Calculated properties

We ran DFT-r2SCAN on ordered MgGe0.5Si0.5O3 (R3, #146) and found that its static dielectric constant is 10.
When ordered PdGe0.25Si0.75 (Pm, #6) (on the lattice of Ni4GeSi3) is calculated with r2SCAN+rVV10, the density of states within about 0.2 eV of the Fermi level is 0.194 states/eV per atom.
When an isolated sheet of ordered SnS0.75Se0.25 (+2.25% biaxial strain in its plane) is calculated with DFT-PBE, the calculated smallest direct gap is 1.105 eV.
We ran MS2 on an isolated sheet of WTe2 and found that its density of states within about 0.2 eV of the Fermi level is 0.153 states/eV per atom.
In experiments on unstrained C (diamond, Fd-3m), the static permittivity is 5.58 (300 K, 0 to 3 kHz). We ran DFT-PBEsol on cubic diamond (C) (+1% biaxial strain in the (111) plane, other dimensions held) and found that its static dielectric constant is 6.
When ZrSi2C3 (P3m1, #156) is calculated with PET-MAD-S 1.6 (machine-learned potential), the elastic constant C44 is 18.26 GPa and the Poisson's ratio (Hill average) is 0.337.
We ran DFT-PBE on Ni3PdGe2Si2 (Pm, #6) and found that its volume is 14 Å³/atom.
We ran optB88-vdW on FeMnP2S6 (C2, #5) (remark: doubtful: it includes the strain energy of another functional's geometry) and found that its formation energy is -0.5 eV/atom.